First-principles data

Crystal	Space group	Theory	Calculated band gap [eV]
silver cobalt chloride AgCoCl<sub>3</sub>	R32	HSE06	3.12